{"formula": "Ag2Au2Sn", "sg": "P4/mbm, No. 127", "xc": "DFT-r2SCAN", "bandgap calculated with spin–orbit coupling (SOC) [eV]": 0.00}
{"formula": "NiAs-type RhBi", "sg": "P63/mmc", "xc": "DFT-r2SCAN", "⟨V_Bader⟩(Rh) [Å3]": 18.9, "⟨V_Bader⟩(Bi) [Å3]": 23.1}
{"formula": "perovskite dysprosium orthogallate", "xc": "DFT-r2SCAN", "E_form [eV per atom]": -3.03}
{"formula": "Sr2CoScPO3", "sg": "P4/nmm", "xc": "DFT-r2SCAN", "μ_0M_s [T]": 0.059, "spin polarization ratio at the Fermi level [%]": 35}